Compound, Space group, Method, Remark, Highest zone-center phonon frequency [cm-1]
SrSnS3, "R-3c, No. 167", PBEsol+D3, without LO-TO splitting, 347